First-principles data

* amorphous gallium-zinc oxide (5:1 Ga:Zn), Ga atom (bonded to 4 O; 3.76 Å from the defect) at an O vacancy holding one H (charge -1; as H on metal; the missing O was bonded to 3 Ga; nearest metals Ga at 1.8 Å, Ga at 1.8 Å, Ga at 1.9 Å, Zn at 3.6 Å and Ga at 3.6 Å): LAK on r2SCAN geometries (remark: such values missed their lab check; a learned potential made the glass; metals trap two of the electrons) ⁷¹Ga quadrupolar coupling constant C_Q 19.6 MHz